Simulation summary

At the the Bethe-Salpeter equation for an X-ray absorption spectrum (on r2SCAN's bands) level, carbon oxysulfide (COS) in R3m shows a X-ray absorption cross section at the first maximum of the oxygen K edge from the Bethe–Salpeter equation of 6.04 Mb.
According to the Bethe-Salpeter equation for an X-ray absorption spectrum (on r2SCAN's bands), Ga4(O2)F10 in C2/m has a X-ray absorption cross section at the first maximum of the oxygen K edge from the Bethe–Salpeter equation of 5.04 Mb.